Simulation summary

At the r2SCAN+rVV10 shifted to the HSE06 gap level, Rb2CeU2Se6 (space group C2/m) shows a long-wavelength index of refraction of 2.81, an ε_inf of 7.88, an index of refraction n for 589 nm light of 2.04, a long-wavelength refractive-index anisotropy of 1.330, a birefringence at 589 nm of 0.316 and a photon energy hν at the 1 per micron onset of direct absorption of 0.83 eV.

At the r2SCAN+rVV10 shifted to the HSE06 gap level, RbAlUS4 (space group P-1) shows a long-wavelength index of refraction of 2.17, an ε_inf of 4.71, an index of refraction n for 589 nm light of 2.30, a long-wavelength refractive-index anisotropy of 0.139, a birefringence at 589 nm of 0.216 and a photon energy hν at the 1 per micron onset of direct absorption of 2.34 eV.

According to r2SCAN+rVV10 shifted to the HSE06 gap, RbLiHg₂Cl₆ (space group R-3) has a long-wavelength index of refraction of 1.77, an ε_inf of 3.12, an index of refraction n for 589 nm light of 1.81, a long-wavelength refractive-index anisotropy of 0.041, a birefringence at 589 nm of 0.048 and an Abbe number Vd of 26.

According to r2SCAN+rVV10 shifted to the HSE06 gap, Li₂C₅O₅·2H₂O (space group C2/c) has a long-wavelength index of refraction of 1.98, an ε_inf of 3.93, an index of refraction n for 589 nm light of 2.30, a long-wavelength refractive-index anisotropy of 0.667, a birefringence at 589 nm of 1.048 and a photon energy hν at the 1 per micron onset of direct absorption of 2.59 eV.

At the r2SCAN shifted to the HSE06 gap level, zinc orthoarsenate (space group C2/c) shows a long-wavelength index of refraction of 1.73, an ε_inf of 2.99, an index of refraction n for 589 nm light of 1.75, a long-wavelength refractive-index anisotropy of 0.015, a birefringence at 589 nm of 0.016 and an Abbe number Vd of 43.

According to r2SCAN shifted to the HSE06 gap, Ga₂SeS₂ (space group Imm2) has a long-wavelength index of refraction of 2.43, an ε_inf of 5.91, an index of refraction n for 589 nm light of 2.58, a long-wavelength refractive-index anisotropy of 0.100, a birefringence at 589 nm of 0.087 and a photon energy hν at the 1 per micron onset of direct absorption of 2.20 eV.

According to r2SCAN+rVV10 shifted to the HSE06 gap, KAgAl2Cl8 (space group R-3) has a long-wavelength index of refraction of 1.69, an ε_inf of 2.86, an index of refraction n for 589 nm light of 1.71, a long-wavelength refractive-index anisotropy of 0.006, a birefringence at 589 nm of 0.006 and an Abbe number Vd of 49.

According to r2SCAN+rVV10 shifted to the HSE06 gap, Cs₃PmTm₂Te₆ (space group C2/m) has a long-wavelength index of refraction of 2.47, an ε_inf of 6.11, an index of refraction n for 589 nm light of 2.76, a long-wavelength refractive-index anisotropy of 0.112, a birefringence at 589 nm of 0.209 and a photon energy hν at the 1 per micron onset of direct absorption of 2.79 eV.

According to r2SCAN+rVV10 shifted to the HSE06 gap, Ag₂CdGeCl₆ (space group R3) has a long-wavelength index of refraction of 2.06, an ε_inf of 4.23, an index of refraction n for 589 nm light of 2.13, a long-wavelength refractive-index anisotropy of 0.030, a birefringence at 589 nm of 0.034 and an Abbe number Vd of 19.

At the r2SCAN+rVV10 shifted to the HSE06 gap level, TlHoSe₂ (space group R-3m) shows a long-wavelength index of refraction of 2.76, an ε_inf of 7.59, an index of refraction n for 589 nm light of 3.02, a long-wavelength refractive-index anisotropy of 0.107, a birefringence at 589 nm of 0.140 and a photon energy hν at the 1 per micron onset of direct absorption of 2.83 eV.

According to r2SCAN shifted to the HSE06 gap, NaCuF₂ (space group R-3m) has a long-wavelength index of refraction of 1.62, an ε_inf of 2.64, an index of refraction n for 589 nm light of 1.66, a long-wavelength refractive-index anisotropy of 0.195, a birefringence at 589 nm of 0.229 and an Abbe number Vd of 24.

At the r2SCAN+rVV10 shifted to the HSE06 gap level, CsAgSrCl₄ (space group P2₁/m) shows a long-wavelength index of refraction of 1.72, an ε_inf of 2.96, an index of refraction n for 589 nm light of 1.74, a long-wavelength refractive-index anisotropy of 0.044, a birefringence at 589 nm of 0.047 and an Abbe number Vd of 42.

According to r2SCAN+U shifted to the HSE06 gap, VSi₂O₆ (space group Pbca) has a long-wavelength index of refraction of 1.86, an ε_inf of 3.46, an index of refraction n for 589 nm light of 1.92, a long-wavelength refractive-index anisotropy of 0.069, a birefringence at 589 nm of 0.071 and an Abbe number Vd of 13.

According to r2SCAN+rVV10 shifted to the HSE06 gap, C6H8GdNO9S (space group P-1) has a long-wavelength index of refraction of 1.69, an ε_inf of 2.85, an index of refraction n for 589 nm light of 1.73, a long-wavelength refractive-index anisotropy of 0.254, a birefringence at 589 nm of 0.293 and an Abbe number Vd of 23.

At the r2SCAN+U shifted to the HSE06 gap level, TlFe₃(CO₃)₄ (space group C2) shows a long-wavelength index of refraction of 2.01, an ε_inf of 4.04, an index of refraction n for 589 nm light of 2.05, a long-wavelength refractive-index anisotropy of 0.215, a birefringence at 589 nm of 0.551 and a photon energy hν at the 1 per micron onset of direct absorption of 0.89 eV.

According to r2SCAN shifted to the HSE06 gap + SOC, YAgBi2S5 (space group Cmc21) has a long-wavelength index of refraction of 3.00, an ε_inf of 9.02, an index of refraction n for 589 nm light of 3.52, a long-wavelength refractive-index anisotropy of 0.182, a birefringence at 589 nm of 0.157 and a photon energy hν at the 1 per micron onset of direct absorption of 1.55 eV.

According to r2SCAN shifted to the HSE06 gap, Rb₄Ca₃F₁₀ (space group I4/mmm) has a long-wavelength index of refraction of 1.43, an ε_inf of 2.05, an index of refraction n for 589 nm light of 1.44, a long-wavelength refractive-index anisotropy of 0.002, a birefringence at 589 nm of 0.002 and an Abbe number Vd of 99.

According to r2SCAN+rVV10 shifted to the HSE06 gap, Ba₃NS (space group C2/c) has a long-wavelength index of refraction of 3.12, an ε_inf of 9.75, an index of refraction n for 589 nm light of 2.52, a long-wavelength refractive-index anisotropy of 0.327, a birefringence at 589 nm of 0.413 and a photon energy hν at the 1 per micron onset of direct absorption of 0.46 eV.

At the r2SCAN shifted to the HSE06 gap level, TlSc(SeO₄)₂ (space group C2/m) shows a long-wavelength index of refraction of 1.76, an ε_inf of 3.10, an index of refraction n for 589 nm light of 1.79, a long-wavelength refractive-index anisotropy of 0.036, a birefringence at 589 nm of 0.037 and an Abbe number Vd of 38.

At the r2SCAN shifted to the HSE06 gap level, scandium trifluoride (space group R-3c) shows a long-wavelength index of refraction of 1.43, an ε_inf of 2.04, an index of refraction n for 589 nm light of 1.44, a long-wavelength refractive-index anisotropy of 0.001, a birefringence at 589 nm of 0.001 and an Abbe number Vd of 76. Experiment gives ScF3 (Pm-3m) a refractive index of 1.401 (at 589 nm).

According to r2SCAN shifted to the HSE06 gap, Na₄Tb₃ScS₈ (space group R-3m) has a long-wavelength index of refraction of 2.25, an ε_inf of 5.07, an index of refraction n for 589 nm light of 2.37, a long-wavelength refractive-index anisotropy of 0.130, a birefringence at 589 nm of 0.166 and an Abbe number Vd of 14.

At the r2SCAN+U shifted to the HSE06 gap level, BaSr₂Cr₂O₈ (space group C2) shows a long-wavelength index of refraction of 2.05, an ε_inf of 4.19, an index of refraction n for 589 nm light of 2.28, a long-wavelength refractive-index anisotropy of 0.086, a birefringence at 589 nm of 0.194 and a photon energy hν at the 1 per micron onset of direct absorption of 2.30 eV.

At the r2SCAN shifted to the HSE06 gap level, CaZrTeO₆ (space group P312) shows a long-wavelength index of refraction of 1.86, an ε_inf of 3.47, an index of refraction n for 589 nm light of 1.89, a long-wavelength refractive-index anisotropy of 0.118, a birefringence at 589 nm of 0.127 and an Abbe number Vd of 41.

According to r2SCAN shifted to the HSE06 gap, Ag2InAlO4 (space group P-3m1) has a long-wavelength index of refraction of 2.18, an ε_inf of 4.73, an index of refraction n for 589 nm light of 2.26, a long-wavelength refractive-index anisotropy of 0.063, a birefringence at 589 nm of 0.088 and a photon energy hν at the 1 per micron onset of direct absorption of 3.87 eV.